* cubic Y2O3 (space group Ia-3), Zr_{Y}-Al_{Y} associate, charge 0, spin 1/2, on the Y site with 6 O at a mean 2.28 Å and the Y site with 6 O at a mean 2.28 Å, about C1 symmetry, nucleus: Y with 6 O at 2.24 to 2.42 Å, with the most spin: HSE06 hybrid DFT (remark: hardly checked against measurements for such a metal; the orbital term is left out, and may be large; the isotropic part lacks core polarization) A_iso(⁸⁹Y) -50.1 MHz, axial component b of the ⁸⁹Y hyperfine tensor (where A∥ = a + 2b) -4.33 MHz